Ti<sub>2</sub>CO, slab model of the (110) surface, thickness ~8 Å, V replacing the outermost Ti atoms
functional: HISS
remark: doubtful: this k-mesh is coarse for a metal
work function: 4.3 eV

Ag<sub>4</sub>SnSb (P4/mmm, No. 123)
functional: r2SCAN
density of states within about 0.2 eV of the Fermi energy: 0.349 states/eV per atom

TiNbIr<sub>2</sub>Co<sub>2</sub> (Amm2, No. 38)
functional: r2SCAN
density of states within about 0.4 eV of the Fermi energy: 0.659 states/eV per atom
excess enthalpy over a mechanical mixture of P63/mmc NbIrCo and P63/mmc TiIrCo: -5.287 meV per atom

MnFeCu2Te4 (P-42m)
functional: r2SCAN
remark: not the ground state
density of states within about 0.4 eV of the Fermi energy: 0.480 states/eV per atom
spin polarisation in the vicinity of the Fermi level: 37.21 %
highest spin moment of any atom: 3.872 μB

RuCoPbO<sub>6</sub> (P312, No. 149), He<sub>i</sub><sup>0</sup> defect, periodic cell with 27 atoms
functional: r2SCAN
density of states within about 0.4 eV of the Fermi energy: 0.350 states/eV per atom
spin polarisation in the vicinity of the Fermi level: 60.38 %
net spin magnetisation per cell: 3.436 μB
highest spin moment of any atom: 0.948 μB

Nb<sub>3</sub>VTe<sub>8</sub> (R-3m, No. 166), nanosheet, 3-layer
functional: HSE06+D3(BJ)
remark: not the ground state
total magnetic moment per atom: 0.2 μ_B/atom

Cs<sub>2</sub>BaI<sub>4</sub> (0 1 0) surface (C2/m, No. 12), 5.1 Å thick film
functional: PBEsol
computed minimum direct band gap: 4.059 eV

BaMgGa (P4/nmm, No. 129), Si<sub>Ga</sub> defect, substitution level 1/8
functional: r2SCAN
density of states within about 0.4 eV of the Fermi energy: 0.628 states/eV per atom

TiMoSi (Pnma)
functional: PET-OMAD-S (machine-learned potential)
volume: 15 Å^3/atom

ZrPdSn (Pnma, No. 62)
functional: HSE06
remark: doubtful: it includes the strain energy of another functional's geometry
enthalpy of formation: -0.8 eV/atom

Ag<sub>2</sub>CuAl<sub>2</sub> (Imm2, No. 44)
functional: r2SCAN
lattice parameter a: 2.933 Å
lattice parameter b: 3.774 Å
unit cell dimension c: 13.87 Å

Li<sub>2</sub>Tl (Cmcm, No. 63), Ag<sub>Tl</sub> defect, substitution level 1/12
functional: r2SCAN
density of states within about 0.4 eV of the Fermi energy: 0.280 states/eV per atom

ScGaO<sub>3</sub> (0 0 1) surface (C2/c, No. 15), 7.9 Å thick film
functional: TM
remark: doubtful: it includes the strain energy of another functional's geometry
specific surface energy: 1.5 J/m2

H8CdCuO4Cl4 (P-1), N substituting for O (2-fold site), 1 in 8
functional: LDA
net spin magnetisation per cell: 1 μB
highest spin moment of any atom: 0.521 μB

BaSiF<sub>6</sub> (barium fluosilicate) (Fm-3m, No. 225), (1 1 0)-oriented surface, 12.1 Å thick film
functional: HSE06
computed bandgap energy: 7.0 eV

IrRhGa<sub>8</sub>Al<sub>2</sub> (I422, No. 97)
functional: r2SCAN
density of states within about 0.4 eV of the Fermi energy: 0.341 states/eV per atom
Voigt–Reuss–Hill shear modulus: 32.91 GPa
Young's modulus E in the Hill approximation: 89.53 GPa
excess enthalpy over a mechanical mixture of I4/mcm IrGa<sub>4</sub>Al and I4/mcm RhGa<sub>4</sub>Al: -0.852 meV per atom
isotropic Poisson ratio (VRH): 0.360
isotropic aggregate V<sub>P</sub>: 4.450 km/s

MgSc<sub>6</sub>Ir<sub>5</sub> (C2/m, No. 12), Pt<sub>Ir</sub> defect (site 1 of 3), substitution level 1/10
functional: r²SCAN+rVV10
density of states within about 0.4 eV of the Fermi energy: 0.326 states/eV per atom

ferroelectric lithium metaniobate (R3c, No. 161), Se<sub>Nb</sub> defect, substitution level 1/8
functional: r²SCAN+D3(BJ)
net spin magnetisation per cell: 1 μB
highest spin moment of any atom: 0.146 μB

CoPdNi<sub>2</sub> (1 0 0) surface (I-4m2, No. 119), 3.6 Å thick film
functional: PBEsol
density of states within about 0.2 eV of the Fermi energy: 1.555 states/eV per atom
spin polarisation in the vicinity of the Fermi level: -74.48 %
highest spin moment of any atom: 2.014 μB

Sc<sub>4</sub>Ru<sub>3</sub>Pd (P4/mmm, No. 123), Pt<sub>Pd</sub> defect, substitution level 1/4
functional: r2SCAN
lattice parameter a: 4.537 Å
unit cell dimension c: 6.430 Å
avg. dopant–NN distance (8 neighbors): 2.800 Å
volume change per atom: -0.079 %

InAl2P2Sb (P3m1), (11-20) surface, 4.1 Å film
functional: LDA
remark: doubtful: it includes the strain energy of another functional's geometry
specific surface energy: 0.5 J/m2

Heusler Co<sub>2</sub>MnGa, Zn<sub>Mn</sub> defect, substitution level 1/8
functional: r2SCAN
density of states within about 0.4 eV of the Fermi energy: 0.770 states/eV per atom
spin polarisation in the vicinity of the Fermi level: -12.79 %
highest spin moment of any atom: 3.183 μB

LiZrRhSn (1 1 0) surface (F-43m, No. 216), 9.0 Å thick film
functional: N12
remark: doubtful: it includes the strain energy of another functional's geometry
specific surface energy: 2.0 J/m2

W<sub>3</sub>MoS<sub>7</sub>Se (Pm, No. 6), Cl<sub>S</sub> defect (site 6 of 7), substitution level 1/28
functional: rVV10
computed largest spacing between adjacent energy levels near the Fermi level: 0.801 eV
computed gap between the highest occupied and lowest unoccupied levels: 0.000 eV

ordered Sn<sub>0.25</sub>Ge<sub>0.75</sub>Se<sub>2</sub> (C2, No. 5), V<sub>Ge</sub><sup>0</sup> defect (site 2 of 2), periodic cell with 36 atoms
functional: DD-RSH-CAM
computed largest spacing between adjacent energy levels near the Fermi level: 2.054 eV
computed gap between the highest occupied and lowest unoccupied levels: 2.054 eV

double perovskite Ba<sub>2</sub>UZnO<sub>6</sub>
functional: TPSSh
computed largest spacing between adjacent energy levels near the Fermi level: 2.795 eV
computed gap between the highest occupied and lowest unoccupied levels: 2.795 eV

ordered PtGe<sub>0.5</sub>Si<sub>0.5</sub> (1 0 0) surface (Pmma, No. 51), 4.9 Å thick film
functional: r²SCAN+rVV10
remark: doubtful: it includes the strain energy of another functional's geometry
specific surface energy: 0.9 J/m2

Ti2NbGe2 (P4/mbm), (100) surface, 6.8 Å film
functional: r2SCAN
density of states within about 0.2 eV of the Fermi energy: 0.901 states/eV per atom

Mn<sub>2</sub>Rh<sub>3</sub>Ge (11-20) surface (P-3m1, No. 164), 6.4 Å thick film
functional: r2SCAN
specific surface energy: 1.9 J/m2

IrNi<sub>4</sub>Zn<sub>5</sub> (P4/mmm, No. 123)
functional: PBEsol
lowest zone-center optical phonon frequency (negative if imaginary): 73.11 cm⁻¹

VNiSi (P3m1, No. 156), Ge<sub>Si</sub> defect (next to 4 Ni), substitution level 1/12
functional: PET-OMat-S (machine-learned potential)
energy of substitution: 0.5 eV

MoCo<sub>2</sub>Al (Fm-3m, No. 225)
functional: PBEsol
volume: 12 Å^3/atom